First-principles data

Task: estimate the rev-vdW-DF2 result for the band of the Mo-Cl stretch of Cl bonded to Mo (mixed with the motion of the slab's own bonds; one mode per cell) at the reacting site after the step MoO2Cl2 → MoO2Cl* + Cl* on bare Si(100), with buckled dimers (p(2×2)) (1.2 nm² cell) (remark: the product may have lower forms).
Answer: mean length of the bonds involved in the stretch 2.295 Å

Task: estimate the ωB97M-V/SMD//B3LYP-D4 result for the oxidation of the Si–H bond in the silicon cluster model Si(SiH₃)₂F–H by HO₂⁻ in aqueous solution (3 extra explicit H2O, [etchant] = 1 M, multistep oxidation pathway) (remark: this method missed its lab check).
Answer: Gibbs energy change ΔG for forming the prereaction complex from the separated reactants at 25 °C 7.4 kJ mol⁻¹, free energy of the adduct intermediate relative to the isolated reactants at 25 °C -29.4 kJ mol⁻¹ and relative Gibbs energy of the post-reaction complex (25 °C, separated reactants as zero) -451.0 kJ mol⁻¹